First-principles data

crystal & case & theory & vacuum-level shift ΔE_vac from the unmodified surface, with the slab-interior potential as reference [eV] \\
\hline
AlN(10-10):NH2,H (one NH2 per top Al, one H per top N) with 6.5 NH2 nm⁻² → Br & cell area 0.93 nm² & rev-vdW-DF2//r2SCAN+rVV10 & 2.21 \\